Simulation summary

Calculations on Cr3Te4 (No. 217) with DFT-r2SCAN yield a magnetic moment of 1.4 μB per atom. In the lab, Cr3Te4 (monoclinic, C2/m) shows a saturation moment per atom of 0.986 μB.
Calculations on BaSr2La2YTe6 (No. 164) with r2SCAN+rVV10 yield a magnetic moment of 0.0 μB per atom.
With r2SCAN+rVV10, we obtain for KB4N4 (No. 187) a magnetic moment of 0.0 μB per atom.
With DFT-r2SCAN, we obtain for YAl4N5 (No. 186) a magnetic moment of 0.0 μB per atom.
With DFT-r2SCAN, we obtain for Ce2IrAg (No. 11) (remark: the magnetic order is undecided) a magnetic moment of 0.5 μB per atom.
With DFT-r2SCAN, we obtain for La9Ni38 (No. 166) (remark: the magnetic order is undecided) a magnetic moment of 0.2 μB per atom.
Calculations on TiRh3Al2 (No. 129) with DFT-r2SCAN yield a magnetic moment of 0.0 μB per atom.
With DFT-HSE06, we obtain for Be2Al5Si2As9 (C2221) a magnetic moment of 0.0 μB per atom.